According to PBE0@PBE, MgZnSe2 (space group P3m1) has a calculated largest E$_g$ near the Fermi energy of 3.356 eV and a calculated energy gap between occupied and unoccupied states of 3.356 eV.
At the GGA-PBE level, H at the O position (HO) in alpha-Al$_2$O$_3$ (space group R$\bar{3}$c, No. 167) (site fraction 1/24) shows a calculated largest E$_g$ near the Fermi energy of 5.184 eV and a calculated energy gap between occupied and unoccupied states of 0.728 eV. Measurements on undoped Al2O3 (sapphire, R-3c) find a band gap of 9.25 eV.
According to GGA-PBEsol, a neutral K vacancy (VK) in cubic cesium potassium nickel fluoride CsKNiF$_6$ (space group F$\bar{4}$3m, No. 216) (36-site supercell) has a calculated largest E$_g$ near the Fermi energy of 1.575 eV and a calculated energy gap between occupied and unoccupied states of 0.000 eV.
At the GGA-PBE level, neutral interstitial Na (Na$_\text{i}$) in tetragonal sodium gold fluoride NaAuF$_4$ (space group I4/mcm, No. 140) (24-site supercell) (remark: doubtful) shows a calculated largest E$_g$ near the Fermi energy of 1.900 eV.
According to r2SCANh, a neutral O interstitial in rock-salt BaS (space group Fm-3m) (32-atom cell) has a calculated largest E$_g$ near the Fermi energy of 3.201 eV and a calculated energy gap between occupied and unoccupied states of 3.201 eV. Experiment gives undoped BaS (rock salt, Fm-3m) a band gap of 3.8 eV.
At the optB88-vdW level, a neutral S-on-W antisite defect (SW) in a sheet of tungsten sulfide WS$_2$ (36-site supercell) shows a calculated largest E$_g$ near the Fermi energy of 0.593 eV and a calculated energy gap between occupied and unoccupied states of 0.491 eV.
According to HSE06@PBE, trigonal WMoSe$_3$Te (space group P3m1, No. 156) has a calculated largest E$_g$ near the Fermi energy of 1.102 eV and a calculated energy gap between occupied and unoccupied states of 1.102 eV.
At the r²SCAN level, Ag at the Cd position (AgCd) (site 3 of 4) in trigonal magnesium cadmium zinc sulfide MgCd$_4$ZnS$_6$ (space group P3m1, No. 156) (site fraction 1/16) (remark: doubtful: the moment doesn't fit the electron count, so bands are partly filled on this k-mesh) shows a calculated largest E$_g$ near the Fermi energy of 1.565 eV and a calculated energy gap between occupied and unoccupied states of 0.000 eV.
According to HSE06@PBE, Ge2SiN4 (space group Pm) has a calculated largest E$_g$ near the Fermi energy of 4.391 eV and a calculated energy gap between occupied and unoccupied states of 4.391 eV.
At the DFT-LDA level, a neutral Ti-on-Sn antisite defect (TiSn) in tetragonal titanium tin sulfide TiSnS$_4$ (space group I$\bar{4}$, No. 82) (30-site supercell) shows a calculated largest E$_g$ near the Fermi energy of 1.054 eV and a calculated energy gap between occupied and unoccupied states of 1.054 eV.
According to HSE, SnSiO4 (space group Cmmm) (under +2% of biaxial strain in the (001) plane ({001} on the underlying tetragonal axes)) has a calculated largest E$_g$ near the Fermi energy of 3.683 eV and a calculated energy gap between occupied and unoccupied states of 3.683 eV.
According to GGA-PBEsol, trigonal ordered Sn$_{0.25}$Si$_{0.75}$C (space group P3m1, No. 156) has a calculated largest E$_g$ near the Fermi energy of 0.969 eV and a calculated energy gap between occupied and unoccupied states of 0.969 eV.